| Formula | Case | Method | Remark | ΔH_298 with respect to the isolated reactants [kJ/mol] |
|---|---|---|---|---|
| pre-reaction complex of the gas-phase protolysis MoCl4 + CH3SH → Mo(CH3S)Cl3 + HCl | triplet state | ωB97M-V//ωB97X-D3(BJ) | not checked against measurements | -72.2 |
| the reactant complex of the gas-phase insertion MoCl5 + GeH2 → Mo(GeH2Cl)Cl4 | doublet | ωB97M-V//ωB97X-D3(BJ) | not checked against measurements | -117.7 |
| product complex of the gas-phase ligand exchange Rh(hfac)(CO)2 + BH3 → RhH(CO)2 + BH2OC(CF3)(CHC(CF3)(O)) | singlet; hfac: hexafluoroacetylacetonate | r²SCAN-D4//ωB97X-D3(BJ) | not checked against measurements | -86.3 |
| the product complex of the gas-phase ligand exchange InF3 + SiH2I2 → InF2I + SiH2FI | singlet | PBE0-D3(BJ)//ωB97X-D3(BJ) | not checked against measurements | -192.5 |